## C (Fd-3m), Pd on C's site, charge -1, spin 3/2, about Td symmetry, nucleus: C with 3 C at 1.49 Å and 1 Pd at 1.87 Å, 1.87 Å from the atom with the most spin, mean of 4 alike
HSE06 results
¹³C isotropic hyperfine parameter a$_{iso}$: 13.6 MHz
¹³C anisotropic hyperfine parameter b (A∥ = a + 2b): 13.1 MHz
spin density integrated over the atom's Voronoi cell: 0.329 electrons
PAW-sphere s spin population of the atom: 0.013 electrons
N$_p$↑ − N$_p$↓ in the atom's PAW sphere: 0.210 electrons

## Ni deposition on the (111) face of Ni via thermal ALD half-cycles of Ni(acac)2 and SiH$_4$, doses: 10 Pa for 2 s then 100 Pa for 10 s, with 5 s purges, acac: acetylacetonate
a mean-field microkinetic model on optB88-vdW//rev-vdW-DF2 (worse than guessing on published processes) results
remark: this model missed its lab check; the model has no sink for the precursor's carbon, so any that stays limits growth; no growth of Ni, with solid Si favoured; that may be false, as this functional puts deposition too far uphill
net Ni atom uptake per ALD cycle at 100 °C: 0.00 atoms/nm²
net Ni atom uptake per ALD cycle at 200 °C: 0.00 atoms/nm²
net Ni atom uptake per ALD cycle at 300 °C: 0.00 atoms/nm²
net Ni atom uptake per ALD cycle at 400 °C: 0.00 atoms/nm²

## monoclinic (P21/c) Hf0.5Zr0.5O2 with Sr on 3.12% of the cation sites and W on 3.12% of the cation sites, stress-free, one quasi-random Hf15Zr15SrWO64 cell
r2SCAN+rVV10 results
remark: not checked against measurements
energy above the polar orthorhombic phase (Pca2_1): -29.2 meV per formula unit

## isolated neutral Tc–Os diatomic system, lowest-lying state found, central collision (b = 0), energy in the centre-of-mass frame
scalar-relativistic CCSD(T) results
remark: not checked against measurements; lacks spin-orbit coupling, which matters here
classical turning point at 10 eV: 1.535 angstrom
classical turning point at 30 eV: 1.377 angstrom